Calculated properties

- 2H-WSe2 [P63/mmc], Ge on Se's site: r²SCAN+rVV10 (remark: the spin is unsure) unpaired electrons (charge -1) 1, unpaired electrons (charge -2) 0.0, local moment on the Ge atom (charge -1, in its PAW sphere) 0.26 μB
- the gas-phase protolysis MoH2Cp2 + HCl → MoHCp2Cl + H2: PW6B95-D3(BJ)//ωB97X-D3(BJ) (remark: the same calculation in ωB97M-V missed its lab check on activation energies) activation enthalpy at 298 K (from separated reactants, singlet path) 93.5 kJ/mol
- bare W(110), Cl atom (bonded to Si, and to W of the surface) of intact adsorbed SiMe3Cl, coverage 0.88 per nm²: r²SCAN+rVV10 (remark: at best metastable, as a reacted form is lower) bond length Cl-Si 2.15 Å, bond length Cl-W (to the surface) 2.64 Å, height above the adsorbate-free surface's top heavy atom 2.7 Å
- aqueous cleavage of the Si-O bond of Si(CH3)3-OSiH3 (a cluster model of a low-k organosilicate) by water (helped by acetic acid), 3 additional explicit water molecules, 1 M etchant, direct pathway without adduct formation: ωB97M-V/SMD//B3LYP-D4 (remark: this method missed its lab check) Gibbs energy barrier at 25 °C (largest rise from the reactants or any minimum reached first) 101.2 kJ/mol, log10 of the Eyring rate per bond in s⁻¹ (25 °C, 1 mol/L of etchant) -4.9, log10 of the second-order Eyring rate constant per bond in L mol⁻¹ s⁻¹ (25 °C, dilute limit) -4.9